Simulation summary

Crystal; Space group; System; Functional; Calculated band gap [eV]
Ga5Al2SbAs6; R3m; +3% [11-20] uniaxial strain, lateral dimensions fixed; PBEsol; 0.00